DFT results

formula	symmetry	functional	volume [Å³ per atom]
MoTi	Pm-3m	DFT-PBEsol	15
ScAlTaVO₈	I-4	DFT-PBEsol	10